{"compound": "NiThSi", "space_group": "I4_1md", "method": "HSE06", "computed Eg [eV]": 0.00}
{"compound": "Al5AsTe4", "space_group": "Immm", "method": "PET-OMAD-S (machine-learned potential)", "arithmetic mean of the Voigt and Reuss shear moduli [GPa]": 32.02, "Young's modulus (Voigt–Reuss–Hill average) [GPa]": 81.15, "highest Γ-point phonon frequency of the simulation cell [1/cm]": 251.9, "Hill-averaged Poisson ratio": 0.267, "longitudinal wave speed cL in a polycrystal [km/s]": 4.381, "polycrystalline transverse sound velocity [km/s]": 2.470}